Simulation summary

amorphous La$_2$Si$_2$O$_7$ network, one H2O molecule, at one cell's bottleneck, in a ring of 2 La, 4 Si and 6 O atoms, centred 1.7 Å from the nearest atom of the undisturbed glass, closest contact H to O 1.52 Å, at the transition state | r2SCAN+rVV10 (remark: a learned potential made the glass; for the intact gas, which may also react with the glass; a lower path may be missing) | sum of the net Bader charges of the molecule's atoms: -0.05 e | maximum intramolecular bond distance: 1.005 Å | maximum displacement d$_{max}$ of any glass atom: 0.96 Å | deformation energy of the glass: 1.31 eV